Simulation summary

crystal	space group	functional	result
Ba3Zr2MoO9	C2/m, #12	r2SCAN+U	mean electron effective mass 0.78 electron masses
LuMn4Al8	I4/mmm, #139	r2SCAN	plasma frequency 2.64 eV; rms Fermi velocity 3.78 ×10⁵ m/s; resistivity times mean free path 28.2 ×10⁻¹⁶ Ω m²; lowest plasma frequency 2.32 eV; highest plasma frequency 3.17 eV; resistivity times mean free path along best axis 19.1 ×10⁻¹⁶ Ω m²
Ca5Pt2In	I4/mcm	r2SCAN	bulk modulus 42 GPa
Ta5Nb5W2	C2/m, #12	r2SCAN	mean Bader basin volume (Ta) 17.6 Å³; mean Bader basin volume (Nb) 16.3 Å³; mean Bader basin volume (W) 20.9 Å³
Ti8In2C3N3	P-3m1, #164	r2SCAN	volume 12.2 Å³ per atom
CaMgCu	P21/c	r2SCAN	absorption of a small sphere in water (400 to 700 nm) 33 μm²/μm³; absorption of a small sphere in water (700 to 1350 nm) 3.1 μm²/μm³
Na2AcNpCl8	P2/m, #10	r2SCAN+rVV10	sizes of spin moments (with spin-orbit coupling, Np) 3.63 μB; net spin moment (with spin-orbit coupling) 3.88 μB per formula unit
KLi2AsSe4	I-42m	r2SCAN+rVV10 shifted to the HSE06 gap	calculated onset above band gap 0.90 eV; onset of direct absorption at 10 per μm 3.14 eV; direct absorption at 589 nm 0.086 per μm; efficiency of an ideal solar cell 0.5 μm thick by direct absorption 8.4 %
PbPaF6	Fm-3m	r2SCAN	electrons per atom (filled shells, Pb 6s) 1.9; band centre from the valence band top (filled shells, Pb 6s) -8.03 eV; electrons per atom (filled shells, Pb 6p) 0.6; band centre from the valence band top (filled shells, Pb 6p) -7.39 eV; electrons per atom (filled shells, Pa 6d) 1.1; band centre from the valence band top (filled shells, Pa 6d) -7.11 eV
Sr3Pm2PuN6	C2/m	r2SCAN	formation energy -1.25 eV per atom
Sr3Si8P14	P21/c, #14	r2SCAN shifted to the HSE06 gap	refractive index at long wavelengths 3.01; electronic permittivity 9.07; refractive index at 589 nm 3.49; birefringence at long wavelengths 0.082; birefringence at 589 nm 0.189; onset of direct absorption at 1 per μm 2.14 eV
Pd3Au4Zn	C2/m, #12	r2SCAN	unscreened plasma energy of free electrons 5.60 eV; least unscreened plasma energy over polarisations 4.74 eV; plasmonic quality −ε1/ε2 at 633 nm 0.68; sunlight absorbed by an opaque piece 31 %; daylight through a 10 nm film 28 %; width of hyperbolic range 0.00 eV